DFT results

formula  system  functional  r(Ni–Cl) for the bond being broken [Å]  MBO of the breaking Ni–Cl bond  r(H–Si) for the bond being broken [Å]  MBO of the breaking H–Si bond  Ni···Si separation in the nascent bond [Å]  Mayer bond order of the developing nickel–silicon bond
the transition state of the gas-phase silylation Ni(tmeda)Cl2 + SiH4 → Ni(tmeda)(SiH3)Cl + HCl  triplet path; tmeda: tetramethylethylenediamine  ωB97X-D3(BJ)  2.99  0.20  2.16  0.16  2.39  0.83